Simulation summary

Within r2SCAN meta-GGA, the (11-2) surface of LiLaY2TiO7 (space group P21) is found to have a surface energy of 1.01 J/m2.
Within r²SCAN+rVV10, the (101) surface of defect chalcopyrite HgGa2Se4 is found to have a surface energy of 0.52 J/m2.
The (112) surface of CaNiPd2 (space group P4/mmm) was studied in DFT (PBEsol), where its surface energy equals 0.96 J/m2.
Within r2SCAN meta-GGA, the (100) surface of B2 SrO (remark: perhaps lowered by a distortion) is found to have a surface energy of 0.62 J/m2.
The (021) surface of PbBiFeMoO6F (space group Cc) was studied in r²SCAN+rVV10 (remark: perhaps lowered by a distortion), where its surface energy equals 0.26 J/m2.
The (001) surface of ThCr2Si2 (space group I4/mmm) was studied in r2SCAN meta-GGA, where its surface energy equals 2.17 J/m2.
Within r2SCAN meta-GGA, the (110) surface of ZrO2 (space group I4/mmm) is found to have a surface energy of 0.58 J/m2. As measured, ZrO2 (monoclinic, P21/c) has a mean surface energy of 3.4 J/m² (surface enthalpy, anhydrous surface, averaged over facets, calorimetry on nanoparticles).
Within r2SCAN meta-GGA, the (0001) surface of YTi3Mo2Fe12 (space group P-62m) is found to have a surface energy of 2.48 J/m2.
The (211) surface of MnCoAs (space group F-43m) was studied in r2SCAN meta-GGA, where its surface energy equals 1.66 J/m2.
Within r2SCAN meta-GGA, the (110) surface of BeH(BH4) (space group I-4) is found to have a surface energy of 0.03 J/m2.
The (001) surface of tetragonal tungsten bronze Sr3Nb5O15 was studied in r2SCAN meta-GGA, where its surface energy equals 1.13 J/m2.
The (112) surface of FeIr3 (space group I4/mmm) was studied in r2SCAN meta-GGA, where its surface energy equals 2.38 J/m2.
Within r2SCAN meta-GGA, the (10-13) surface of Zr2SbP (space group P63/mmc) is found to have a surface energy of 1.44 J/m2.
Within r2SCAN meta-GGA, the (111) surface of La6Ni23 (space group Fm-3m) is found to have a surface energy of 1.45 J/m2.
Within r2SCAN meta-GGA, the (051) surface of Au3Ga4Al2 (space group Immm) is found to have a surface energy of 0.91 J/m2.
The (001) surface of ordered Zr0.5Ti0.5O2 (space group C2/m) was studied in r2SCAN meta-GGA, where its surface energy equals 0.63 J/m2.
Within r²SCAN+rVV10, the (100) surface of SrAgCuSiSe4 (space group I-4) is found to have a surface energy of 0.44 J/m2.
Within r2SCAN meta-GGA, the (10-12) surface of Ti2SiC (space group P63/mmc) is found to have a surface energy of 2.41 J/m2.
Within r2SCAN meta-GGA, the (120) surface of Fe9Ga7 (space group Cmmm) is found to have a surface energy of 1.77 J/m2.
The (001) surface of WMnB (space group Fmmm) was studied in r2SCAN meta-GGA, where its surface energy equals 2.85 J/m2.
Within r2SCAN meta-GGA, the (2-1-12) surface of Mn2Te3 (space group P-31c) is found to have a surface energy of 0.28 J/m2.
Within r2SCAN meta-GGA, the (100) surface of rock-salt CaTe (space group Fm-3m) is found to have a surface energy of 0.35 J/m2.
Within r2SCAN meta-GGA, the (100) surface of NaMn3AlO8 (space group P-1) is found to have a surface energy of 0.91 J/m2.
Within r2SCAN meta-GGA, the (010) surface of CaSiN2 (space group Cmce) is found to have a surface energy of 0.78 J/m2.